Ba2SeS5 (C2) | HSE (remark: doubtful: it includes the strain energy of another functional's geometry) | enthalpy of mixing ΔH_mix from the Aea2 end members BaS₃ and BaSe₃ 0.177 meV/atom
In4Ga2P3As3 (P3m1), at 4 GPa | PBE0 | volume per atom 23.8 Å3/atom
NbTiGe₂As₂ (P4mm) | GGA-PBEsol | minimum optical phonon frequency ω_min at the Γ point (imaginary modes negative) 110.8 cm^-1
RbCdIrBr5Cl (P1) | HSE | volume per atom 34.4 Å3/atom
MoCo2 (Immm), +3% biaxial strain in the (001) plane | r²SCAN (remark: without LO-TO splitting) | maximum zone-center phonon frequency (no LO-TO splitting) 257 cm^-1
GaIn₂Rh₂Ru (I4/mmm) | GGA-PBEsol | average DOS within approximately ±0.4 eV of the Fermi level 0.403 states/eV per atom | G_VRH 73.65 GPa | Young's modulus (Voigt–Reuss–Hill average) 195.6 GPa | frequency of the highest optical mode at Γ in the computed cell 235.1 cm^-1 | enthalpy of mixing ΔH_mix from the P4/mmm end members RuRh₂Ga₃ and RuRh₂In₃ 41.54 meV/atom | Hill-averaged Poisson ratio 0.328
InGaB2N4 (I-42m), at 1.5 GPa | r²SCAN (remark: without LO-TO splitting) | maximum zone-center phonon frequency (no LO-TO splitting) 913 cm^-1
V₂MgS₆ (C2/m) | GGA-PBEsol | theoretical E_g^dir 0.800 eV
AlZn₂Cd₃ (Cmmm) | r²SCAN (remark: doubtful: two programs disagree under PBEsol) | average nearest-neighbor distance ⟨d_NN⟩ 2.735 Å
Bi3GaSe6 (R3m), on the lattice of Bi3InSe6 | PET-OMAD-S+D3(BJ) (machine-learned potential) | minimum optical phonon frequency ω_min at the Γ point (imaginary modes negative) 22.90 cm^-1
SnGeSiO₆ (P312), -4.5% biaxial strain in (0001), no Poisson relaxation | SevenNet-l3i5 (machine-learned potential) | E_strain 68.64 meV/atom | mean in-plane stress σ_∥ (positive = tensile) -26.89 GPa
ordered TiSi₀.₇₅Ge₀.₂₅Te (I4̄2m) | OFR2 (remark: doubtful: it relaxed to a cell whose proportions differ from the given one's by over 8%) | volume per atom 20.1 Å3/atom